DFT results

| formula | symmetry | system | method | remark | change in relaxed ideal work of fracture per Bi atom (energy at the new surface minus that in the bulk, negative if embrittling) [eV] | relative change in relaxed cleavage energy compared with the pristine crystal [%] |
|---|---|---|---|---|---|---|
| copper (Cu) | Fm3̄m | (111) cleavage through a layer of substitutional Bi on Cu sites, 6.03 Bi per nm² or 1 per 3 primitive cells of the plane, neutral cell, cut between atomic planes 2.06 Å apart | RPBE on rescaled r2SCAN geometries | the same calculation in r2SCAN missed its lab check; the guests by themselves already part the crystal | -1.79 | -73.6 |